## chalcopyrite CuGaTe2, neutral Te self-interstitial (Te_i), supercell size: 32 atoms, reference: pure elements
RPBE results
remark: doubtful: it includes the strain energy of another functional's geometry
formation enthalpy: 3.09 eV

## Cd4Zn2Te5S (P1)
PBEsol results
V/N: 30.1 Å^3/atom

## Al4P3As (Amm2), neutral P vacancy (site 1 of 2), 32-atom cell
LDA results
remark: doubtful
net spin magnetic moment per cell: 0.331 μB
maximum atom-resolved spin moment: 0.080 μB

## Mg2Mn2N (Cmmm), Cd substituting for Mn (12-fold site), 1 in 12
PBEsol results
remark: doubtful: it includes the strain energy of another functional's geometry
substitution energy: -1.52 eV